First-principles data

DFT-PBEsol predicts that ordered In0.5Al0.5P0.5Sb0.5 in Cm (biaxially strained by +2.25% in the ordered crystal's own (11-20) plane) has a length of lattice vector a of 7.523 angstrom, a b of 4.187 angstrom and a c-axis length of 7.124 angstrom. DFT-PBEsol gives Ga7As2P2Sb3 in P1 (remark: doubtful: it includes the strain energy of another functional's geometry) an E_form of -0.2 eV per atom. LDA (VWN) gives a nanosheet of ordered Mg0.5Zn0.5Cl2 in P2/m (layer count 2) a calculated smallest valence-to-conduction band gap at the same k-point of 4.298 eV. DFT-PBEsol gives a nanosheet of In3TeSeS (remark: doubtful) an ionization energy of 5.8 eV. DFT-r2SCAN predicts that the (001) surface of Ni3In2Bi2 in C2/m (5.1 Å thin film) has a mean nearest-neighbour distance of 2.610 angstrom, a vertical distance between the film's topmost and bottommost nuclei of 3.563 angstrom and a minimum nearest-neighbour distance of 2.587 angstrom. PBE0@PBE gives the (11-20) surface of KInS2 in R-3m (5.9 Å thin film) a calculated bandgap of 3.4 eV. DFT-PBEsol gives Ni3In2S2 shandite an average DOS within approximately ±0.4 eV of the Fermi level of 0.492 states/eV per atom. PBE+D3(BJ) gives a nanosheet of CuTe2Cl in P21/c (layer count 3) a cleavage energy Ecl of 0.5 J m-2. DFT-r2SCAN gives Y substituting for Pa in PaN in Fm-3m (1 in 27) an average DOS within approximately ±0.4 eV of the Fermi level of 0.614 states/eV per atom. MACE-MPA-0 (machine-learned potential) predicts that the (11-20) surface of GdEuO2 in R3m (3.8 Å thin film) has a surface energy of 0.5 J m-2. DFT-PBEsol predicts that the neutral Ga vacancy (site 4 of 5) in Ga5AlP6 in Pm (relative to the pure elements, supercell of 24 atoms) has a formation enthalpy of 4.2 eV. DFT-r2SCAN gives YScTaNbO8 in P2 an atomic volume of 12 Å³ per atom.